Calculated properties

Formula; Space group; Functional; Volume [Å^3/atom]
Sr₂OBr₂; Cmmm; WC; 25